According to r²SCAN, Nb4ZnC2P (space group P-6m2) has an E_f of -0.70 eV atom⁻¹.
At the evGW0@PBEsol level, Al4Se4BrClI2 (space group P1) shows a computed direct band gap of 3.677 eV.
At the AM05 level, LaYHgZn (space group F-43m) shows an E_f of -0.52 eV atom⁻¹.
At the HSE06 level, Hf2GaC (space group P6_3/mmc) (remark: doubtful: it includes the strain energy of another functional's geometry) shows an E_f of -0.86 eV atom⁻¹.
At the r²SCAN+D3(BJ) level, In2Al5P3As4 (space group R3m) shows a computed direct band gap of 1.591 eV.
At the HSE06 level, ordered In0.2Ga0.2Al0.6As (space group R3m) shows a computed direct band gap of 1.320 eV.
According to PBEsol, WMoIrCo (space group Pmmm) has a frequency of the lowest Γ-point optical mode (negative values denote imaginary frequencies) of 126.7 cm^-1.
According to HSE06, SrYInSnO6 (space group R3) has a computed direct band gap of 4.151 eV.